Computed values

formula, space group, method, result
Pb2SnF6, #44, DFT (PBE), energy of formation -2.31 eV per atom
Eu4PBr5, C2/m, r2SCAN+rVV10, volume 32.8 Å³ per atom